Simulation summary

An H atom (of a hydroxyl; nearest O at 0.965 and 2.40 Å; its O has In at 2.28 Å (which has 6 O), In at 2.41 Å (6 O), In at 2.48 Å (6 O)) at interstitial H (charge +1; as a hydroxyl; nearest metals In at 2.7 Å, Zn at 2.7 Å, Zn at 2.8 Å, In at 2.8 Å and In at 2.9 Å) in amorphous In-Ga-Zn-O (In:Ga:Zn = 4:1:1) was studied in DFT-r2SCAN (remark: such values missed their lab check, which had only other elements; a learned potential made the glass), where its C_Q(²H) equals 0.309 MHz and its quadrupolar asymmetry equals 0.04. Within r2SCAN+rVV10, the etch step (*N)2(*NH)Si(OH) + H2O(g) + H2O(g) → (*N)(*NH)Si(OH)2 + *NH + H2O(g) (H2O breaking the Si-N back bond (to *N), with a second H2O as the proton's relay) on (0001) surface of β-Si₃N₄ terminated by NH₂ (6.0 nm⁻²) and NH (6.0 nm⁻²) (A_cell = 1.50 nm²) is found to have a highest occupied level of the slab relative to the vacuum level before reaction of -4.49 eV, a pre-reaction lowest unoccupied energy level of the slab with respect to vacuum of -0.58 eV, a highest occupied energy level of the slab relative to vacuum after the reaction step and removal of any gaseous product of -4.24 eV and a lowest unoccupied energy level of the slab relative to vacuum after the reaction step and removal of any gaseous product of -0.56 eV. A Ga atom (bonded to 4 O; 3.41 Å from the defect) at an O vacancy with one H 2.4 Å away (charge -1; as H on metal; the missing O was bonded to 3 In and 1 Ga; the metals nearest to the vacant site are Ga at 1.4 Å, In at 1.9 Å, In at 2.1 Å, In at 2.5 Å and Ga at 3.4 Å) in amorphous-phase InGaZnO₄ was studied in LAK on r2SCAN geometries (remark: such values missed their lab check; a learned potential made the glass; it may ionize in a larger cell; metals trap two of the electrons, and in HSE06 such forms are almost never as stable as charge +1), where its ⁷¹Ga QCC (C_Q) equals 15.7 MHz. Within DFT-r2SCAN, zinc(II) oxide in P6₃mc (hexagonal wurtzite, hydrostatic pressure held at 4 GPa, stretched along [2-1-10], other stresses kept at their hydrostatic values, stress and strain zeroed after pressurization) (remark: not checked against measurements) is found to have an ideal strength in tension (first peak of the true stress vs. strain curve) of 12.9 GPa and a critical engineering strain εc at peak tensile stress of 15.8 %. B on Mg's site next to Sc on Mg's site in MgO in Fm-3m (charge -1, Cs symmetry, local vibrational mode: the only one, mainly a stretch of O-B) was studied in DFT-r2SCAN (remark: its lab check passed, but had no case like this), where its ¹¹B→¹⁰B isotope shift of the harmonic frequency for the defect's B atom equals 28.6 cm⁻¹ and its harmonic isotopic shift on replacing ¹⁶O with ¹⁸O at a site 1.38 Å from the defect's B equals -27.3 cm⁻¹. Within PBEsol on r2SCAN geometries, Zn impurity in RuTi in Pm-3m (Δμi ≤ 0 and vacancy E_f ≥ 0 as the only bounds on the rich limits, no limits from other compounds) (remark: the same calculation in r2SCAN missed its lab check; this route is in doubt) is found to have an equilibrium activation energy for diffusion by the Ru vacancy mechanism, relative to its most stable site (Ru-rich limit) of 8.74 eV and a Ti-rich equilibrium activation enthalpy of diffusion via V_Ru, with its most stable site as the zero of energy of 5.24 eV. Within harmonic transition-state theory on r2SCAN+rVV10//rev-vdW-DF2, the reaction Al(MeCp)(CH3)* → Al(MeCp)* + CH3* on Al-terminated D023-ZrAl3(110) (remark: the same calculation in rev-vdW-DF2 missed its lab check on barriers) is found to have a base-10 logarithm of the forward reaction rate constant in s⁻¹ at 200 °C of 11.2, a base-10 logarithm of the forward reaction rate constant in s⁻¹ at 300 °C of 11.4, a base-10 logarithm of the forward reaction rate constant in s⁻¹ at 400 °C of 11.6 and a common logarithm of the rate constant of the back reaction in s⁻¹ per site, at 300 °C and unit coverages of 10.1. The Hᵢ–C_{As} complex in cubic boron monoarsenide (charge 0, C3v symmetry, local vibrational mode: the highest of 9, mainly a stretch of C-H) was studied in DFT-r2SCAN, where its mode kinetic energy fraction on the defect H equals 0.98 and its angular deviation from ⟨111⟩ of the motion of the hydrogen atom in the defect equals 0 °. Within DD-PBE0 on HSE06 geometries, the Ti_{Zr}–Ge_{Zr} complex in m-zirconium oxide (charge +1, spin 1/2, about C1 symmetry, nucleus: Ti with 7 O at 1.84 to 2.44 Å, part of the defect, 2.02 Å from the atom with the most spin) (remark: transition-metal guests' couplings missed their lab check; a lower, rearranged state exists) is found to have an isotropic hyperfine parameter a for ⁴⁷Ti of 4.02 MHz and a ⁴⁷Ti anisotropic hyperfine coupling b (A∥ = a + 2b) of -0.30 MHz. The Zn_{In}–Si_{In} complex in bixbyite indium sesquioxide in Ia-3 (charge +1, spin 1/2, on the In site with 6 O at a mean 2.19 Å and the In site with 6 O at a mean 2.19 Å, about C1 symmetry, nucleus: In with 6 O at 2.12 to 2.33 Å, 2.12 Å from the atom with the most spin) was studied in DFT-HSE06 (remark: a lower, rearranged state exists), where its indium-115 quadrupole coupling constant eQV_zz/h equals -85.3 MHz, its η_EFG equals 0.84, its Voronoi spin population of the atom equals -0.010 electrons, its s-projected spin magnetization within the atom's PAW sphere equals -0.006 electrons, its l = 1 component of the spin population in the atom's PAW sphere equals -0.007 electrons and its integrated d spin density inside the atomic PAW sphere equals -0.001 electrons. An O atom (bonded to 2 In and 2 Zn; to 1 In and 2 Zn without the defect; 2.98 Å from the defect) at an O vacancy (charge +2; the missing O was bonded to 1 In and 3 Zn; nearest metals Zn at 1.9 Å, Zn at 2.4 Å, Zn at 2.4 Å, In at 2.6 Å and Zn at 3.1 Å) in amorphous In-Ga-Zn-O (In:Ga:Zn = 2:1:2) was studied in LAK on r2SCAN geometries (remark: such values missed their lab check; a learned potential made the glass), where its ¹⁷O quadrupole coupling C_Q (eQV_zz/h) equals -2.66 MHz. Within harmonic transition-state theory on r2SCAN+rVV10//rev-vdW-DF2, the elementary step Ni(CO)₄* → Ni(CO)₃* + CO* over the Si termination of NiSi₂(111) in the presence of preadsorbed nickel (15.6 atoms/nm²) (slab cell with a surface area of 1.15 nm²) (remark: the same calculation in rev-vdW-DF2 missed its lab check on clean surfaces' barriers; the saddle is mainly another motion than the bond's breaking) is found to have a common logarithm of the rate constant of the back reaction in s⁻¹ per site, at 300 °C and unit coverages of -14.4 and a log10 of the reaction probability per gas-surface collision at 300 °C of 0.0. The Va_{Al}–Nᵢ complex in Al₂Y in Fd-3m was studied in LAK + defect scattering theory (remark: not checked against measurements), where its dilute-limit defect resistivity per at.% equals 56.3 μΩ cm per at.%. Within RPBE on r2SCAN geometries, Ni migration by the vacancy mechanism in Hf in P63/mmc (on Hf's site, paired with a vacancy of Hf) (remark: not checked against measurements) is found to have a migration barrier within the (001) plane of 0.64 eV, an upper limit on the migration energy for diffusion in all three dimensions of 0.73 eV, a highest saddle-point energy for solute jumps, relative to the most stable solute–vacancy pair of 0.64 eV and an Eb(solute–vacancy), with Eb > 0 for attraction of 0.11 eV. Within DFT-HSE06, the dangling orbital on indium coordinated by two As and one O in the vicinity of the interface that HfO₂ forms with the In-terminated (001) surface of InAs (InAs side, 0.2 Å from interface 1, i.e. the upper (001) face of InAs with cation termination meeting HfO₂) (remark: one site in one model; one charge is only metastable; this method failed its lab check on Si and SiC) is found to have a CTL (+1/0) depth below the InAs CBM of -0.76 eV, an E(+1/0) − EV, with EV of amorphous HfO₂ of 3.47 eV, a separation between the amorphous HfO₂ conduction-band edge and the +1/0 trap level, EC − Et of 2.09 eV and a CTL (+1/-1) depth below the InAs CBM of -0.75 eV. The reaction GeH4 → GeH3* + H* (dissociative adsorption) on Co(0001) surface, no adsorbates or surface termination groups (in-plane supercell area 0.84 nm²) was studied in rev-vdW-DF2//r2SCAN+rVV10 (remark: not checked against measurements), where its energy of the product relative to the separated reactants equals -1.82 eV. SiBrI_ad → SiBr_ad + I_ad on the (010) facet of ScSi terminated by both Sc and Si (axis lengths c < a < b) was studied in harmonic transition-state theory on r2SCAN+rVV10//rev-vdW-DF2 (remark: the same calculation in rev-vdW-DF2 missed its lab check on barriers; no saddle was found on the path; further bonds break past the saddle), where its base-10 logarithm of the forward reaction rate constant in s⁻¹ at 200 °C equals 11.1, its base-10 logarithm of the forward reaction rate constant in s⁻¹ at 300 °C equals 11.5 and its base-10 logarithm of the forward reaction rate constant in s⁻¹ at 400 °C equals 11.8. Within DFT-HSE06, Pdᵢ in Al₂SbAs in P-4m2 (alloy with an ordered atomic arrangement) (remark: a lower state may be missing; this method missed its lab check on levels) is found to have an E_ZPL (electron capture, initial charge +1) of 1.10 eV. Fe on Bi's site in rhombohedral Bi2Te3 in R-3m was studied in r2SCAN+rVV10 with HSE06 band edges (remark: not converged with the cell's size; spin-orbit coupling matters here, and is left out; less sure for a partly filled d or f shell; this method missed its lab check), where its (0/−1) charge transition level above the VBM equals 0.41 eV and its (0/−1) charge transition level below the CBM equals 0.43 eV. the reaction 2 Mo(N(CH3)2)4(g) + (CH3)2NNH2(g) → Mo2N(s) + 11/2 HN(CH3)2(g) + 7/2 CH3NCH2(g) was studied in rev-vdW-DF2 (remark: this method missed its lab check, putting depositions too far uphill), where its reaction energy (electronic) equals -0.81 eV, its ΔrG at 200 °C, pi = 1 bar for every gas equals -5.64 eV, its ΔrG at 300 °C, pi = 1 bar for every gas equals -6.58 eV and its ΔrG at 400 °C, pi = 1 bar for every gas equals -7.51 eV. an unsupported (001) nanosheet of 2 cation layers taken from the Pbcn polymorph of SnO₂ (isostructural with α-PbO₂) (indices in the a, b, c = 4.7, 5.7, 5.2 Å setting, adsorbate-free) was studied in HSE06 on r2SCAN+rVV10 geometries (remark: not checked against measurements), where its energy of the bulk counterpart above bulk rutile (P42/mnm) equals 59.1 meV per cation. Within DFT-r2SCAN, an O atom (bonded to 3 Ga; 2.76 Å from the defect) at interstitial H (charge -1; as H on metal; nearest metals In at 1.8 Å, In at 2.1 Å, Ga at 2.7 Å, In at 3.2 Å and Ga at 3.4 Å) in a-In-Ga-O (cation ratio In:Ga = 1:1) (remark: not checked against measurements; a learned potential made the glass; usually not the lowest form at this charge; includes a lasting rearrangement of the glass; without the cell's charged background, about 0.2 eV higher per unit of positive charge; with the core hole its sign may differ) is found to have an initial-state O 1s core-level binding energy shift relative to the O average in the defect-free film of 0.09 eV and an O 1s BE shift (initial state only, same atom, defective minus pristine) of 0.28 eV. an O vacancy near the interface of HfO₂/SiO₂ on the (110) surface of Si (4.8 Å into the amorphous HfO2 from interface 2, the first interface of SiO2 with HfO2, total charge +1, reaction: H in the O vacancy → the vacancy + H on a nearby anion) was studied in HISS (remark: one path at one site in one model; the products have a lower arrangement; not checked against measurements), where its reverse activation energy equals 0.33 eV and its ΔE = E_final − E_initial equals 2.70 eV. Within PBEsol ΔSCF on r2SCAN+rVV10 geometries, a C atom (bonded to 3 H and Al) of intact adsorbed AlMeCl2 on clean TiN(100) (adsorbed at a surface density of 0.86 × 10¹⁴ per cm²) (remark: not checked against measurements) is found to have a core-level C 1s binding-energy shift (relative to C bonded to 3 H and Al in gaseous AlMeCl2, after adding the adsorbate-free surface's work function) of -3.09 eV. Within DFT-r2SCAN, an O atom (bonded to 1 Ga and 2 Zn; 3.57 Å from the defect) at an O vacancy (charge +2; the missing O was bonded to 1 Ga and 2 Zn; nearest metals Ga at 1.9 Å, Zn at 2.6 Å, Zn at 3.0 Å, Ga at 3.0 Å and Zn at 3.6 Å) in a-Ga-Zn-O (cation ratio Ga:Zn = 1:2) (remark: not checked against measurements; a learned potential made the glass; without the cell's charged background, about 0.2 eV higher per unit of positive charge; with the core hole its sign may differ) is found to have an initial-state O 1s core-level binding energy shift relative to the O average in the defect-free film of -0.58 eV and an O 1s BE shift (initial state only, same atom, defective minus pristine) of -0.46 eV. The Va_{Al}–Sc_{Al} complex in wurtzite aluminium nitride (charge -3, atom: N with 3 Al at 1.78 to 1.80 Å, 2.1 Å from the defect) was studied in PBEsol ΔSCF on r2SCAN geometries (remark: such values missed their lab check), where its binding-energy shift of the N 1s photoemission peak from its position in the defect-free material equals -2.87 eV. Re interstitial in a-MoN (geometry-optimized from the largest cavities, site average) was studied in DFT-r2SCAN (remark: a learned potential made the glass), where its QB(Re) at the TS of the lowest-Ea hop equals 1.10 e, its volume assigned to rhenium by Bader partitioning at the transition state of the lowest-activation-energy hop equals 14.2 Å3, its magnetic moment of Re at the saddle point of the jump with the lowest migration barrier equals 0 μ_B and its nearest-neighbour distance of Re at the saddle point of the lowest-barrier hop equals 1.96 Å. 1H-WS₂ monolayer (free-standing) with two nearest-possible S vacancies on opposite faces, plus one C atom was studied in transition-state theory on HSE06-D3(BJ) on r2SCAN+rVV10 geometries (remark: not checked against measurements; bonds of the sheet break open; only between two bound sites, not for getting free; leaving the opening costs more; rough, by a factor of ten or more; no tunnelling), where its log10 of the jump frequency in s⁻¹ from the landing site over the through-membrane barrier at 25 °C equals 4.8 and its log10 of the jump frequency in s⁻¹ from the landing site over the through-membrane barrier at 400 °C equals 9.4. gaseous PdCl2(PMe3) (name: dichloro(trimethylphosphine)palladium) was studied in binary-encounter-Bethe (BEB) theory on G0W0 levels//ωB97X-D3(BJ) (remark: not checked against measurements), where its peak value of the total electron ionisation cross-section Q_ion equals 26.6 Å² and its E(σ_max) for electron-impact ionization equals 71 eV. Ir_{Zn} in Zn₄SeS₃ in P-43m (alloy with an ordered atomic arrangement) was studied in r2SCAN with HSE06 band edges, where its highest stable charge state equals 2 e. The Zn_{Ga}–Mg_{Ga} complex in beta-gallia in C2/m (charge 0, spin 1, on the Ga site with 4 O at a mean 1.84 Å and the Ga site with 6 O at a mean 2.00 Å, about C1 symmetry, nucleus: Ga with 4 O at 1.81 to 1.89 Å, 1.89 Å from the atom with the most spin) was studied in DD-PBE0 on HSE06 geometries (remark: the ground state is unsure; the isotropic part lacks core polarization), where its ⁶⁹Ga isotropic hyperfine coupling equals -37.5 MHz and its Ga-69 dipolar hyperfine constant A_dip (A∥ = A_iso + 2A_dip) equals -0.58 MHz. Within transition-state theory on HSE06-D3(BJ)//r2SCAN+rVV10 with a ωB97M-V cluster correction, the etch step OH(g) → OH (on the site's own Si and its neighbour Si), with the surface's Si-Si parted (the first reaction of OH• near the Si-Si back bond of (*Si)(*SiH)2Si(OH)) on H-terminated Si(110) with one H per top-layer Si atom (1.25 nm² slab cell) (remark: r2SCAN+rVV10 missed its lab check on barriers; a barrierless path may exist; a lower path may exist; another bond may react more easily; semilocal DFT tends to lower or remove radicals' barriers) is found to have a log₁₀ k at 25 °C (k in s⁻¹, from the initial state) of 10.6, a log₁₀ k at 250 °C (k in s⁻¹, from the initial state) of 11.4 and a log₁₀ k at 600 °C (k in s⁻¹, from the initial state) of 11.9.